Simulation summary

At the DFT (r2SCAN) level, P substituting on the Si site at the (211) twin interface in C11b-type WSi2 (substituting for Si 3.4 Å from the boundary plane, one solute atom per 0.85 nm²) (remark: not checked against measurements) shows a segregation energy from a substitutional site in bulk WSi2 (negative if bound) of -0.11 eV.

At the DFT-PBEsol level, substitutional Mo on W sites at the WSi2(110)/TiN(111) interface (tetragonal WSi2, Ti-terminated TiN) (one solute atom per 0.71 nm², matched at 4:9 surface cells, rotated by 0.2°, TiN strained by 1.2% and 0.4%) (remark: not checked against measurements; an idealized interface, with no sites tried inside the TiN) shows a segregation energy from a substitutional site in bulk WSi2 (negative if bound) (most stable site) of -0.06 eV.

At the DFT (r2SCAN) level, Sb substituting for Si at the coincidence interface of tetragonal WSi2(110) with Ta-terminated WC-type TaN(0001) (one solute atom per 0.71 nm², matched at 4:9 surface cells, rotated by 0.2°, TaN strained by 3.1% and 2.3%) (remark: not checked against measurements; an idealized interface, with no sites tried inside the TaN) shows a segregation energy from a substitutional site in bulk WSi2 (negative if bound) (most stable site) of -0.54 eV.

According to DFT (r2SCAN), W-on-Si substitution at the tetragonal-WSi2(110)/3C-SiC(111) coincidence interface, Si-terminated on the SiC side (substituting on the most compressed Si site, one antisite atom per 0.71 nm², matched at 4:9 surface cells, rotated by 0.2°, SiC strained by -1.7% and -2.5%) (remark: not checked against measurements; an idealized interface, with no sites tried inside the SiC) has a segregation energy from a substitutional site in bulk WSi2 (negative if bound) of -0.96 eV.